DFT results

According to DFT (PBE), Hg replacing Ga (12-fold site) in ordered In0.25Al0.125Ga0.625 [No. 69] (5% Hg doping) has a lattice constant a of 6.173 Å, a lattice constant b of 8.047 Å, a lattice constant c of 13.53 Å, a mean distance from the doped site to its 12 nearest neighbours of 3.100 Å and a change in volume per atom of 1.233 %.
According to DFT (PBE), Co replacing Si (next to 4 Ge) in ordered Si0.5Ge0.5 [No. 38] (-1.2% biaxial strain in the (100) plane (cubic {110}), 1 in 16 substituted) has a lattice constant a of 3.995 Å, a lattice constant b of 7.839 Å, a lattice constant c of 11.08 Å, a mean distance from the doped site to its 4 nearest neighbours of 2.296 Å and a change in volume per atom of -0.067 %.